First-principles data

Task: estimate the DFT (r2SCAN) result for hexagonal Ca5Si3 [P63/mcm] (remark: the magnetic order is undecided).
Answer: net magnetization 0.04 μ_B/atom

Task: estimate the DFT (r2SCAN) result for the (111) surface of LaNiGe2 [Cmcm] (no spin).
Answer: surface energy γ 1.16 J/m²

Q: What does hybrid DFT (HSE06) give for hexagonal HI2Y [P63/mmc]?
A: The calculated band gap is 3.61 eV.

Task: estimate the DFT (r2SCAN) result for tetragonal Ga2MgN4Si [I-42m].
Answer: energy of the next band above the CBM at the same k-point, relative to the CBM 0.59 eV, minimum splitting between the top two valence bands near the VBM 0.48 eV, hole effective mass in the lightest direction 0.84 m_e, highest hole effective mass in any crystal direction 1.65 m_e, energy separation between the VBM and the opposite-spin valence band edge 0.00 eV and vertical energy spacing from the valence band edge to the next band below 0.66 eV

Q: What does DFT (r2SCAN) give for trigonal B16N16O6Ti3 [P-3]?
A: The net magnetization is 0.00 μ_B/atom.

Q: What does hybrid DFT (HSE06) give for trigonal Ac4S4SeTe [P-3m1]?
A: The calculated band gap is 3.16 eV.

Task: estimate the hybrid DFT (HSE06) result for Al6ON5Cl [Cc].
Answer: calculated band gap 3.86 eV

Task: estimate the DFT (r2SCAN) result for the H interstitial in B1 CTa (remark: sensitive to the k-mesh).
Answer: binding energy of a single interstitial H atom -2.00 eV

Task: estimate the DFT (r2SCAN) result for CsLuScThTe2 [P4mm].
Answer: D_calc 7.37 g/cm3, ΔE vs. competing phases 100 meV atom⁻¹, cohesion energy 4.20 eV per atom and density of states at the Fermi level 0.66 per eV per atom

Q: What does r2SCAN+U give for La6W7O30 [R-3]?
A: The heat of formation is -2.92 eV per atom.

Q: What does DFT (r2SCAN) give for the (11-21) facet of hexagonal FePd2Sc6 [P-62m]?
A: The surface energy γ is 1.30 J/m².

Task: estimate the r2SCAN+U result for Y11W12SbO48 [Cm].
Answer: maximum atomic magnetic moment μ_max 0.88 μ_B and energy change from FM to the most stable non-FM ordering 1 meV per magnetic atom

Task: estimate the DFT (r2SCAN) result for monoclinic Ni2Pt [P2/m].
Answer: D_calc 13.88 g/cm3, ΔE vs. competing phases 12 meV atom⁻¹, cohesion energy 5.06 eV per atom and density of states at the Fermi level 0.74 per eV per atom

Q: What does hybrid DFT (HSE06) give for orthorhombic MgNiO4Si [Imma]?
A: The calculated band gap is 5.09 eV.

Q: What does r2SCAN+rVV10 give for Ag2CdSiTe3Se [Cm]?
A: The heat of formation is -0.23 eV per atom.

Q: What does DFT (r2SCAN) give for hexagonal FHMgO5Pt2 [P63/m]?
A: The cell volume per atom is 17.2 Å³ per atom.